DFT results

cubic ordered CdTe<sub>0.75</sub>Se<sub>0.25</sub> [P-43m, #215] / r2SCAN+rVV10 / K<sub>0</sub>: 45 GPa
rock-salt SeZr [Fm-3m, #225] / r2SCAN+rVV10 / K<sub>0</sub>: 120 GPa
tetragonal Fe<sub>5</sub>Pd<sub>4</sub> [I4/mmm, #139] / r²SCAN / K<sub>0</sub>: 173 GPa
orthorhombic Mn<sub>2</sub>O<sub>5</sub>Y [Pbam, #55] / r²SCAN / K<sub>0</sub>: 180 GPa
rhombohedral Co<sub>2</sub>Fe<sub>15</sub>Nd<sub>2</sub> [R-3m, #166] / r²SCAN / K<sub>0</sub>: 131 GPa
orthorhombic Mo<sub>2</sub>RuV<sub>3</sub> [Cmmm, #65] / r²SCAN / K<sub>0</sub>: 251 GPa
Pd4Ag3 [Immm] / r²SCAN / K<sub>0</sub>: 146 GPa
Pd4Au3 [C2/m] / r²SCAN / K<sub>0</sub>: 170 GPa
tetragonal Al<sub>16</sub>Ni<sub>3</sub>Sc<sub>4</sub> [P4/mmm, #123] / r²SCAN / K<sub>0</sub>: 105 GPa
pyrochlore In<sub>2</sub>O<sub>7</sub>Pt<sub>2</sub> / r²SCAN / K<sub>0</sub>: 222 GPa
Sn2P2Se6 [P21/c] / r2SCAN+rVV10 / K<sub>0</sub>: 25 GPa
cubic Cr<sub>4</sub>CuGaTe<sub>8</sub> [F-43m, #216] / r²SCAN / K<sub>0</sub>: 57 GPa